We ran r²SCAN+U+rVV10 on niahite (NH4MnPO4·H2O) and found that its number of 3p electrons per phosphorus atom in filled states is 1.1, its DOS-weighted average of E − E_VBM over occupied P 3p states is -6.05 eV, its number of 2p electrons per oxygen atom in filled states is 5.1 and its DOS-weighted average of E − E_VBM over occupied O 2p states is -4.18 eV.